Task: estimate the HSE03 result for ordered Ge$_{0.5}$Si$_{2.5}$N$_{4}$ in R$\bar{3}$m, no. 166.
Answer: calculated widest gap near the Fermi level 3.448 eV and calculated gap between filled and empty levels 3.448 eV

Q: What does r2SCAN+rVV10 give for a neutral Mo vacancy defect (site 2 of 3) in ordered W$_{0.25}$Mo$_{0.75}$Te$_{2}$ in Pmm2, no. 25 (24-atom simulation cell)?
A: The mean outward shift of the defect site's first shell of neighbours is -0.060 Å and the largest shift of a host atom is 0.268 Å.

Task: estimate the DFT (PBEsol) result for the Ga$_{2}$Al$_{2}$P$_{3}$As(010) surface in Cm, no. 8 (slab thickness = 5.9 Å).
Answer: ionization potential 5.41 eV

Task: estimate the DFT (PBEsol) result for the TiVO$_{4}$(100) surface in P$\bar{4}$2$_{1}$m, no. 113 (slab thickness = 9.1 Å) (remark: doubtful).
Answer: work function 5.60 eV

Q: What does DFT (PBEsol) give for the Pb$_{6}$S$_{5}$Se(10$\bar{1}$0) surface in P$\bar{3}$m1, no. 164 (slab thickness = 3.6 Å)?
A: The electron affinity is 3.75 eV.

Q: What does rev-vdW-DF2 give for a neutral Se-on-Mo antisite in NbMoS2Se2 in P-6m2 (24-atom cell)?
A: The mean outward shift of the defect site's first shell of neighbours is 0.229 Å and the largest shift of a host atom is 0.578 Å.

Task: estimate the PBE+D3 result for the (0001) surface of beta-Sn3N4 in P63/m (8.7 Å film) (remark: doubtful: it includes the strain energy of another functional's geometry).
Answer: surface energy 1.70 J/m2

Q: What does r2SCAN meta-GGA give for Zn6S2Se3Te in Pm?
A: The mean distance from Zn to its 4 nearest neighbours is 2.449 Å.

Q: What does PW91 give for the (11-20) surface of NbMoN2 in P-6m2 (8.8 Å film)?
A: The density of states within about 0.2 eV of the Fermi level is 0.397 states/eV per atom.

Q: What does DFT (PBE) give for the LaY(11$\bar{2}$0) surface in P$\bar{6}$m2, no. 187 (slab thickness = 7.1 Å) (remark: doubtful: it includes the strain energy of another functional's geometry)?
A: The surface energy is 0.78 J/m2.

Task: estimate the DFT (PBE) result for Lu2ScAlO6 in R3.
Answer: calculated band gap 4.50 eV

Q: What does PET-OMat-S (machine-learned potential) give for Sn substituting for P in Au2PbP2 in Cmcm (1 in 12)?
A: The substitution energy is 0.61 eV.

Q: What does DFT (PBEsol) give for Ni$_{2}$AuIn$_{2}$ in P3m1, no. 156?
A: The density of states within about 0.2 eV of the Fermi level is 0.521 states/eV per atom, the shear modulus (Hill average) is 43.60 GPa, the Young's modulus (Hill average) is 117.5 GPa, the elastic constant C11 is 186.0 GPa, the elastic constant C12 is 113.1 GPa and the elastic constant C13 is 73.94 GPa.

Task: estimate the DFT (PBEsol) result for La$_{2}$Zn$_{6}$PbSi$_{3}$ in P$\bar{6}$m2, no. 187.
Answer: formation energy -0.14 eV/atom

Q: What does MACE-MPA-0 (machine-learned potential) give for a neutral Cd vacancy defect in CdSnO$_{3}$ in C2/m, no. 12 (30-atom supercell, elemental reference states)?
A: The formation energy is 4.22 eV.

Q: What does vdW-DF2 give for a neutral Se vacancy defect in ordered MoSe$_{0.5}$Te$_{1.5}$ in P2$_{1}$/m, no. 11 (24-atom simulation cell)?
A: The density of states within about 0.4 eV of the Fermi level is 0.438 states/eV per atom.

Q: What does r2SCAN+D3(BJ) give for In$_{5}$AlN$_{2}$Sb$_{4}$ in Pm, no. 6 (remark: doubtful: it includes the strain energy of another functional's geometry)?
A: The formation energy is 0.00 eV/atom.

Q: What does DFT (PBE) give for the α-cristobalite-like CO$_{2}$(100) surface (slab thickness = 4.0 Å)?
A: The calculated band gap is 4.61 eV.

Q: What does PBE+D3(BJ) give for CdBrCl in Cm, no. 8?
A: The volume is 27.3 Å³/atom.

Q: What does DFT (PBEsol) give for a neutral Ca vacancy defect in Ca$_{3}$Ag$_{3}$PAs$_{2}$ in P3, no. 143 (27-atom simulation cell)?
A: The mean outward shift of the defect site's first shell of neighbours is -0.038 Å and the largest shift of a host atom is 0.126 Å.

Task: estimate the DFT (PBEsol) result for the In$_{2}$GaAs$_{2}$Sb(11$\bar{2}$0) surface in P3m1, no. 156 (slab thickness = 6.5 Å).
Answer: surface energy 0.49 J/m2

Q: What does DFT (PBEsol) give for ZrWSi in Ima2 (remark: without LO-TO splitting)?
A: The highest zone-center phonon is 426 cm-1.

Q: What does DFT (PBEsol) give for the Pb$_{3}$S$_{2}$Se(100) surface in C2/m, no. 12 (slab thickness = 6.4 Å) (remark: doubtful: it includes the strain energy of another functional's geometry)?
A: The surface energy is 0.66 J/m2.

Task: estimate the DFT (PBEsol) result for the Fe$_{3}$Ni$_{2}$(0001) surface in R$\bar{3}$m, no. 166 (slab thickness = 12.1 Å).
Answer: density of states within about 0.2 eV of the Fermi level 1.270 states/eV per atom, spin polarisation near the Fermi level -73.03 % and largest spin moment on one atom 3.014 μB

Q: What does WC give for Co$_{4}$HfZrSiGe$_{3}$ in Amm2, no. 38?
A: The calculated band gap is 0.00 eV.

Task: estimate the MS2 result for the L12 TiZn$_{3}$(111) surface (slab thickness = 11.1 Å).
Answer: work function 3.91 eV

Q: What does PET-OMat-S (machine-learned potential) give for the Na$_{2}$CoFeF$_{6}$(110) surface in C2/m, no. 12 (slab thickness = 8.9 Å)?
A: The surface energy is 0.62 J/m2.

Q: What does optB88-vdW give for the cotunnite-type BaH$_{2}$(010) surface (slab thickness = 6.2 Å) (remark: doubtful: it includes the strain energy of another functional's geometry)?
A: The surface energy is 0.64 J/m2.

Q: What does DFT (PBE) give for Nb-site vanadium in TiNbCo$_{4}$ in F$\bar{4}$3m, no. 216 (substituted fraction x = 1/4) (remark: doubtful)?
A: The net spin moment of the cell is 6.085 μB.

Task: estimate the PET-MAD-S 1.6 (machine-learned potential) result for SnSiC2 in R3m.
Answer: volume 13.2 Å³/atom

Task: estimate the r2SCAN+rVV10 result for Bi$_{3}$SbS$_{2}$TeSe$_{3}$ in Cm, no. 8.
Answer: energy of mixing from Bi3SbS2Te4 and Bi3SbS2Se4 in the Cm structure -10.88 meV/atom

Q: What does DFT (PBE) give for the ordered Cd$_{0.5}$Zn$_{0.5}$Te(11$\bar{2}$0) surface in R3m, no. 160 (slab thickness = 4.5 Å)?
A: The ionization potential is 5.44 eV.